compound & space group & theory & result \\
\hline
LaScNi2Sn2 & P-3m1 & HSE06 hybrid DFT & C33 140.6 GPa; C44 49.12 GPa; Voigt-Reuss-Hill Poisson ratio ν$_{VRH}$ 0.269 \\
rhombohedral Rh$_2$Pd$_3$ & R$\bar{3}$m, No. 166 & GGA-PBEsol & C33 390.6 GPa; C44 77.40 GPa; Voigt-Reuss-Hill Poisson ratio ν$_{VRH}$ 0.332; polycrystalline longitudinal elastic wave velocity v$_l$ 5.362 km s⁻¹; transverse acoustic velocity v$_T$ in polycrystalline form 2.692 km s⁻¹; θ$_D$ from elastic constants 371.9 K \\
WMoGe2Si2 & P4/mmm & GGA-PBEsol & C33 450.2 GPa; C44 182.4 GPa; Voigt-Reuss-Hill Poisson ratio ν$_{VRH}$ 0.175; polycrystalline longitudinal elastic wave velocity v$_l$ 6.757 km s⁻¹; transverse acoustic velocity v$_T$ in polycrystalline form 4.242 km s⁻¹; θ$_D$ from elastic constants 575.9 K \\
tetragonal LaYCd$_6$ & P4/mmm, No. 123 & HSE06 hybrid DFT & C33 78.34 GPa; C44 35.74 GPa; Voigt-Reuss-Hill Poisson ratio ν$_{VRH}$ 0.296; polycrystalline longitudinal elastic wave velocity v$_l$ 3.467 km s⁻¹; transverse acoustic velocity v$_T$ in polycrystalline form 1.865 km s⁻¹; θ$_D$ from elastic constants 214.4 K \\